DFT results

We ran HSEsol on P substituting for O (site 1 of 3) in a sheet of AsO2 (1 in 16) and found that its theoretical HOMO-LUMO energy gap ΔE_HL is 2.217 eV, its net μ_spin per cell is 1 μ_B and its maximum spin magnetic moment on a single atom is 0.383 μ_B.
We ran GW (G0W0 from r2SCAN) on a neutral vacant Ga site (Va_{Ga}) in CrGaB2O6 (space group R-3) (40-atom supercell) and found that its theoretical HOMO-LUMO energy gap ΔE_HL is 1.810 eV.
When Y-site Te (Te_{Y}) in scheelite-type YVO4 (space group I4_1/a) (1/4 substitution) is calculated with r2SCAN+D3(BJ)-ATM, the theoretical HOMO-LUMO energy gap ΔE_HL is 0.396 eV.
We ran BEEF-vdW on a neutral Hg-on-S antisite (next to 1 Cd and 3 Hg) in CdHg2S3 (space group Cm) (30-atom cell) (remark: doubtful) and found that its theoretical HOMO-LUMO energy gap ΔE_HL is 0.098 eV.
We ran optB88-vdW on neutral Li in an interstitial position (Li_{i}) in ZrSn3S7Se (space group P3m1) (36-atom supercell) and found that its theoretical HOMO-LUMO energy gap ΔE_HL is 0.000 eV.
When a neutral vacant P site (Va_{P}) (site 1 of 2) in ordered K0.5Na0.5MgP (space group P4mm) (24-atom supercell) is calculated with r2SCAN, the theoretical HOMO-LUMO energy gap ΔE_HL is 0.000 eV.
When Pt-site Zr (Zr_{Pt}) in half-Heusler TiPtGe (space group F-43m) (1/8 substitution) is calculated with HSE06 (remark: doubtful: the k-mesh, or the interpolation on it, may be too coarse), the theoretical HOMO-LUMO energy gap ΔE_HL is 0.113 eV.
When ordered InAs0.25Sb0.75 (space group Pmm2) is calculated with HSE06 (remark: doubtful), the theoretical HOMO-LUMO energy gap ΔE_HL is 0.128 eV.
When Si-site vanadium in 3C-SiC (dopant: V, 6.25%) is calculated with HSE06, the theoretical HOMO-LUMO energy gap ΔE_HL is 1.096 eV, the net μ_spin per cell is 1 μ_B and the maximum spin magnetic moment on a single atom is 1.023 μ_B.
When a neutral Sn antisite on the S site (Sn_{S}) (site 5 of 9) in ordered Sn0.8Ge0.2S0.9Se0.1 (space group P1) (40-atom supercell) is calculated with HSE12, the theoretical HOMO-LUMO energy gap ΔE_HL is 0.000 eV.
When ordered Y2Ru3Si0.5Ge4.5 (space group P1) (dopant pair: middle) is calculated with AM05, the theoretical HOMO-LUMO energy gap ΔE_HL is 0.018 eV.
When Rh-site Co (Co_{Rh}) in RhAs3 (space group Im-3) (1/8 substitution) is calculated with HSE06, the theoretical HOMO-LUMO energy gap ΔE_HL is 0.111 eV.
We ran PBEsol on Cl substituting for S in CdHg3STe3 (space group Amm2) (1 in 4) and found that its theoretical HOMO-LUMO energy gap ΔE_HL is 0.000 eV.
We ran HSE06+D3(BJ) on a neutral vacant Te site (Va_{Te}) (site 5 of 9) in InSb5Te9 (space group P3m1) (45-atom supercell) (remark: doubtful: the run may have ended in a false, metastable or unconverged electronic or spin state) and found that its theoretical HOMO-LUMO energy gap ΔE_HL is 0.101 eV.
When a neutral vacant Rb site (Va_{Rb}) (16-fold site) in Rb2NiAs2 (space group Cmcm) (30-atom supercell) is calculated with HSE06, the theoretical HOMO-LUMO energy gap ΔE_HL is 1.371 eV, the net μ_spin per cell is 1 μ_B and the maximum spin magnetic moment on a single atom is 0.576 μ_B.
We ran PBEsol on Te-site As (As_{Te}) (site 3 of 3) in ordered PbSe0.5Te0.5 (space group Pm) (1/6 substitution) and found that its theoretical HOMO-LUMO energy gap ΔE_HL is 0.000 eV.
When Sn-site Bi (Bi_{Sn}) (next to 3 S and 3 Se) in ZrSn2S2Se4 (space group P3m1) (1/8 substitution) is calculated with SCAN0, the theoretical HOMO-LUMO energy gap ΔE_HL is 0.000 eV.
When a neutral P interstitial in B4P2AsSb (space group P-4m2) (32-atom cell) is calculated with r2SCAN, the theoretical HOMO-LUMO energy gap ΔE_HL is 0.195 eV and the theoretical largest eigenvalue gap in the neighborhood of the Fermi level is 0.206 eV.
We ran HSE06 on F-site O (O_{F}) (site 2 of 2) in LiVF6 (space group C2/m) (dopant: O, 4.17%) and found that its theoretical HOMO-LUMO energy gap ΔE_HL is 3.199 eV, its net μ_spin per cell is 1 μ_B and its maximum spin magnetic moment on a single atom is 0.880 μ_B.
When Be substituting for Si in ZnSiO3 (space group Ibam) (1 in 8) is calculated with DD-RSH-CAM, the theoretical HOMO-LUMO energy gap ΔE_HL is 3.083 eV, the net μ_spin per cell is 2 μ_B and the maximum spin magnetic moment on a single atom is 0.695 μ_B.
When a neutral Cd antisite on the Mg site (Cd_{Mg}) in MgCd2SnO4 (space group Amm2) (32-atom supercell) is calculated with HSE06+D3(BJ), the theoretical HOMO-LUMO energy gap ΔE_HL is 1.265 eV.
We ran LDA on a neutral In antisite on the P site (In_{P}) (next to 1 P) in ordered In0.5Ga0.5P (space group R-3m) (32-atom supercell) and found that its theoretical HOMO-LUMO energy gap ΔE_HL is 0.000 eV.
We ran r2SCAN on Ti-site Zr (Zr_{Ti}) in TiPtSi (space group Pnma) (1/8 substitution) and found that its theoretical HOMO-LUMO energy gap ΔE_HL is 0.000 eV.
We ran MS0 on Pb4Sn3S7 (space group Cm) and found that its theoretical HOMO-LUMO energy gap ΔE_HL is 0.113 eV.
We ran PBEsol on Pb-site In (In_{Pb}) in Rb2CdPb (space group Cmcm) (1/8 substitution) (remark: doubtful: the moment doesn't fit the electron count, so bands are partly filled on this k-mesh) and found that its theoretical HOMO-LUMO energy gap ΔE_HL is 0.000 eV.
When Bi substituting for Te in SrLaAgSTe2 (space group Cmcm) (1 in 12) is calculated with mBEEF, the theoretical HOMO-LUMO energy gap ΔE_HL is 0.000 eV.
When ordered In0.5Al0.5As0.5Sb0.5 (space group P-4m2) is calculated with PBEsol, the theoretical HOMO-LUMO energy gap ΔE_HL is 0.171 eV.
When Se-site Sb (Sb_{Se}) (site 2 of 3) in Cd2Zn4S3Se3 (space group Pm) (1/6 substitution) is calculated with DD-r2SCANH, the theoretical HOMO-LUMO energy gap ΔE_HL is 0.000 eV.
We ran HISS on a neutral Ti-on-Zr antisite in a sheet of ZrTiI4 (36-atom cell) (remark: doubtful) and found that its theoretical HOMO-LUMO energy gap ΔE_HL is 0.434 eV.
When O-site As (As_{O}) (5-fold site) in Ba2LaNbO6 (space group C2/m) (1/24 substitution) is calculated with RS-DDH, the theoretical HOMO-LUMO energy gap ΔE_HL is 1.894 eV, the net μ_spin per cell is 1 μ_B and the maximum spin magnetic moment on a single atom is 0.464 μ_B.
We ran PBEsol on Co substituting for Be in zinc-blende BeS (space group F-43m) (1 in 27) and found that its theoretical HOMO-LUMO energy gap ΔE_HL is 0.888 eV.
When Ga-site Pb (Pb_{Ga}) (site 2 of 3) in In3Ga3SeTe5 (space group Cm) (1/9 substitution) is calculated with rVV10, the theoretical HOMO-LUMO energy gap ΔE_HL is 0.000 eV.